DFT results

AtCl2I [P-1] by rVV10 => bulk modulus B 14 GPa
BaTiRuO6 [P-31m] by SevenNet-0 (machine-learned potential) => bulk modulus B 69 GPa